Calculated properties

GGA-PBEsol predicts that a neutral Si vacancy in NbSiC2 [P63mc] (32-atom cell) has a mean outward shift of the defect site's first shell of neighbours of 0.184 Å and a largest shift of a host atom of 0.222 Å.

LDA predicts that a neutral C-on-Ge antisite (3-fold site) in SnSi4C3Ge2 [Cm] (30-atom cell) has a mean outward shift of the defect site's first shell of neighbours of -0.341 Å and a largest shift of a host atom of 0.342 Å.

GGA-PBE predicts that a neutral barium monovacancy (V$_\text{Ba}$) in Ba2 O6 Pb1 Sn1 [#12] (30-atom simulation cell) has a mean outward shift of the defect site's first shell of neighbours of 0.141 Å and a largest shift of a host atom of 0.298 Å.

r²SCAN gives a neutral zinc monovacancy (V$_\text{Zn}$) (site 3 of 4) in Mg1 S4 Se1 Zn4 [#160] (30-atom simulation cell) a mean outward shift of the defect site's first shell of neighbours of 0.023 Å and a largest shift of a host atom of 0.083 Å.

GGA-PBE gives a neutral N vacancy (site 3 of 4) in In5GaN6 [Pmm2] (24-atom cell) a mean outward shift of the defect site's first shell of neighbours of -0.007 Å and a largest shift of a host atom of 0.222 Å.

GGA-PBEsol gives a neutral phosphorus monovacancy (V$_\text{P}$) in high-temperature tetragonal niobium oxyphosphate (28-atom simulation cell) a mean outward shift of the defect site's first shell of neighbours of -0.187 Å and a largest shift of a host atom of 0.378 Å.

GGA-PBE gives a neutral B vacancy in AlB2-type YB2 [P6/mmm] (24-atom cell) a mean outward shift of the defect site's first shell of neighbours of 0.312 Å and a largest shift of a host atom of 0.312 Å.

GGA-PBEsol gives a neutral antimony monovacancy (V$_\text{Sb}$) (site 2 of 2) in Sb4 Se3 Te3 [#2] (30-atom simulation cell) a mean outward shift of the defect site's first shell of neighbours of 0.073 Å and a largest shift of a host atom of 0.428 Å.

GGA-PBEsol gives a neutral Sc-on-Ni antisite in ScNi2 [Fd-3m] (24-atom cell) a mean outward shift of the defect site's first shell of neighbours of 0.034 Å and a largest shift of a host atom of 0.131 Å.

r²SCAN gives a neutral Si vacancy in α-ZrSi [Pnma] (32-atom cell) a mean outward shift of the defect site's first shell of neighbours of -0.009 Å and a largest shift of a host atom of 0.077 Å.

r²SCAN predicts that a neutral nitrogen monovacancy (V$_\text{N}$) (next to 4 In) in As1 Ga1 In3 N3 [#156] (32-atom simulation cell) has a mean outward shift of the defect site's first shell of neighbours of -0.185 Å and a largest shift of a host atom of 0.748 Å.

r²SCAN predicts that a neutral Sc vacancy in Sc3AlIn2N6 [P31m] (36-atom cell) has a mean outward shift of the defect site's first shell of neighbours of 0.151 Å and a largest shift of a host atom of 0.221 Å.

GGA-PBEsol gives a neutral lithium monovacancy (V$_\text{Li}$) in layered α-lithium aluminum oxide (in-plane biaxial strain of -0.75%, (0001) orientation (pseudocubic {111}), 28-atom simulation cell) a mean outward shift of the defect site's first shell of neighbours of 0.048 Å and a largest shift of a host atom of 0.060 Å.

PBE+D3(BJ) gives a neutral zirconium antisite on the hafnium site (Zr$_\text{Hf}$) (next to 5 S and 1 Se) in Hf3 S5 Se3 Zr1 [#8] (24-atom simulation cell) a mean outward shift of the defect site's first shell of neighbours of 0.015 Å and a largest shift of a host atom of 0.019 Å.

r2SCAN+D3(BJ) predicts that a neutral sulfur antisite on the selenium site (S$_\text{Se}$) in Hf1 S5 Se1 Sn2 [#156] (36-atom simulation cell) has a mean outward shift of the defect site's first shell of neighbours of -0.021 Å and a largest shift of a host atom of 0.027 Å.

GGA-PBEsol gives a neutral aluminum antisite on the titanium site (Al$_\text{Ti}$) in Al1 Cu6 Ti1 [#25] (32-atom simulation cell) a mean outward shift of the defect site's first shell of neighbours of -0.023 Å and a largest shift of a host atom of 0.049 Å.